Calculated properties

r2SCAN predicts that As on Al's site at the Al core of the perfect 60° dislocation in AlAs in F-43m (Burgers vector 1/2⟨110⟩, line along ⟨110⟩, glide plane (111), core structure: glide set, with a 5/7 ring and a single period, one defect per 16.1 Å of line) (remark: not checked against measurements) has a transition level above the bulk valence band (0/-2, at the core) of 1.11 eV, a transition level above the bulk valence band (+2/+1, in the bulk) of 0.39 eV and a transition level above the bulk valence band (+1/0, in the bulk) of 0.87 eV.